gaseous MnH2 (name: manganese dihydride) was studied in B2GP-PLYP-D3(BJ)//ωB97X-D3(BJ) (remark: not checked against measurements; spin-contaminated), where its vertical electron affinity EA_v equals 0.04 eV, its adiabatic electron affinity equals 0.05 eV and its VDE (anion) equals 0.04 eV.
gaseous MnMe(CO)2 (name: dicarbonyl(methyl)manganese) was studied in ωB97M-V//ωB97X-D3(BJ) (remark: not checked against measurements; spin-contaminated), where its vertical electron affinity EA_v equals 0.82 eV, its adiabatic electron affinity equals 1.20 eV and its VDE (anion) equals 1.69 eV.